Simulation summary

## elementary step cyclo[C(C(CH)(CH2))CCHC(CH2)CHCH]* -> cyclo[C(C(C)(CH2))CCHC(CH2)CHCH]* + H* on the Ru(10-15) surface
optB88-vdW//rev-vdW-DF2 results
remark: the same calculation in rev-vdW-DF2 missed its lab check
activation barrier relative to the adsorbed reactant: 0.99 eV

## a-SiO2 slab with 4.1 surface OH per nm², reaction O-H* + Ru(EtCp)2 → O-Ru(EtCp)* + EtCpH (Ru(EtCp)2 = bis(ethylcyclopentadienyl)ruthenium) at a full inhibitor layer of acetic acid (bound by AcOH + OH* → C2H3O2* + H2O; 3.4 per nm²), A = 1.45 nm², P = 10 Pa
transition-state theory on HSE06-D3(BJ)//r2SCAN+rVV10 results
remark: not checked against measurements; one patch of a glass that a learned potential made; the slab has a lower form; with estimated vibrations
log10(r_net / s⁻¹) per site at 150 °C, competing reactions neglected: -32.2
log10(r_net / s⁻¹) per site at 250 °C, competing reactions neglected: -26.7
log10(r_net / s⁻¹) per site at 350 °C, competing reactions neglected: -22.9

## clean amorphous InGaZnO4 surface, surface Zn atom (bonded to 3 O, and to Br of the adsorbate; 1.5 Å below the adsorbate-free surface's top heavy atom; one of 2 alike) beside reacted HBr (split into Br (on Zn) and H (on O)), surface coverage 0.86 nm⁻²
r2SCAN ΔSCF on r2SCAN+rVV10 geometries results
remark: its lab check passed, but had no case like this; one small patch, and a learned potential made the glass; its calibration, in a metal, may not carry over; other products may be lower
Zn 2p3/2 XPS binding energy referred to the vacuum level of the surface before adsorption and calibrated to a single measured peak: 1027.48 eV

## extra H atom at an interstitial site near the amorphous Al2O3/amorphous InGaZnO4 interface, d = 1.7 Å from interface 2 into a-InGaZnO4, bonding: 1 O (q = +1), 1 In (q = -1)
HSE06 results
remark: one site in one model
net spin magnetic moment in charge state +1: 0.00 Bohr magnetons
H–O bond length, the shortest bond of the H atom, in charge state +1: 0.966 angstrom
q_IAO(H), charge state +1: 0.39 e

## bare Si(100), with buckled dimers (p(2×2)), surface Si atom (bonded to 3 Si, and to N of the adsorbate; 0.4 Å below the adsorbate-free surface's top heavy atom; one of 2 alike) beside intact adsorbed HfCp(NMe2)3, coverage 0.85 per nm²
r2SCAN+rVV10 results
remark: partly dissociated, with a bond stretched by over 18%
shortest Si-Si bond distance: 2.33 angstrom
maximum Si–Si bond length: 2.37 angstrom
Si–N bond length to the adsorbate: 1.86 angstrom

## beta-Ga2O3 (space group C2/m), F on O's site next to a vacancy of Ga, charge -1, spin 1/2, on the Ga site with 4 O at a mean 1.84 Å and the O site with 3 Ga at a mean 1.91 Å, about Cs symmetry, nucleus: F with 2 Ga at 1.95 to 1.96 Å, part of the defect, 6.31 Å from the atom with the most spin
HSE06 results
net unpaired spin inside the atomic Voronoi polyhedron: 0.000 electrons

## AlN(10-10), with one OH on each top Al and one H on each top N, after replacing 4.3 OH per nm² by Cl, reaction OH(surface) + HCl(g) → Cl(surface) + H2O(g), 0.93 nm² slab cell
HSE06//r2SCAN+rVV10 results
remark: not checked against measurements; the starting surface has a lower form
average reaction energy from zero to this coverage: -0.10 eV
mean energy of reaction for raising the coverage from 2.2 per nm² to this value: -0.04 eV

## oxygen vacancy in a Ti3AlC(001)/a-HfO2/Ti3AlC(001) electrode stack, in the a-HfO2 dielectric, 3.8 Å from the terminating plane of the electrode at interface 1, first shell of 4 Hf, density per area 7.2×10¹³ cm⁻²
LAK results
remark: one site in one model
number of electrons transferred from the defect to the electrode (Bader): 0.01

## pristine (100) facet of Cu, ordered monolayer of the thiol C11H24OS (R-SH → RS* + ½ H2, R = 11-hydroxyundecyl), 3.94 × 10¹⁴ molecules/cm², 1 per cell
optB88-vdW on rev-vdW-DF2 geometries results
remark: not checked against measurements; without the metal adatoms that real thiolates bind
average reaction energy per adsorbate (uncoated surface and gas as reference, negative = favourable): -2.74 eV

## the reaction MoH2Cp2(g) + 6 O3(g) → Mo(s) + 8 CO2(g) + 2 CO(g) + 6 H2(g)
optB88-vdW//rev-vdW-DF2 results
remark: this method missed its lab check, putting depositions too far uphill
electronic reaction energy ΔE_r: -42.65 eV
reaction free energy at 200 °C with each gas at 1 bar: -49.04 eV
reaction free energy at 300 °C with each gas at 1 bar: -50.22 eV
reaction free energy at 400 °C with each gas at 1 bar: -51.41 eV

## Rh2Si-terminated MnP-type RhSi(101) / 4 atomic planes of hcp Ru(0001) / Rh2Si-terminated MnP-type RhSi(101) junction, listed from the bottom up, matched at 3:12:3 surface cells, strained by up to 2.8%, close-packed rows parallel, the two leads twinned
r2SCAN results
remark: an idealized interface
net Bader charge per unit area of the lower RhSi: 2.0 e/nm²
areal Bader charge density of the Ru: -3.6 e/nm²
net Bader charge per unit area of the upper RhSi: 1.7 e/nm²

## a-In-Ga-O (cation ratio In:Ga = 3:1), O atom (bonded to 3 In; 2.16 Å from the defect) at interstitial H (charge -1; as a hydroxyl; nearest metals Ga at 2.5 Å, In at 2.6 Å, In at 2.9 Å, Ga at 3.0 Å and In at 3.1 Å)
r2SCAN results
remark: not checked against measurements; a learned potential made the glass; metals trap two of the electrons, and in HSE06 such forms are almost never as stable as charge +1; without the cell's charged background, about 0.2 eV higher per unit of positive charge; with the core hole its sign may differ
initial-state contribution to the O 1s binding energy shift from the average over O atoms in the defect-free film: -0.28 eV
O 1s binding energy shift without final-state effects, relative to the same atom in the absence of the defect: 0.17 eV